r²SCAN run on (1 0 0)-oriented SnZr2 surface (Pnma) finished: work function Φ = 3.60 eV